DFT results

CsRb4CuSb2 (R-3m), +1.5% shear strain between [0001] and [1-100]
functional: PET-OMat-S+D3(BJ) (machine-learned potential)
energy relative to the unstrained cell: 0.073 meV/atom
shear stress: 0.042 GPa

MgSn2ZnTe4 (P2/m)
functional: PET-MAD-S 1.6 (machine-learned potential)
bulk modulus: 44 GPa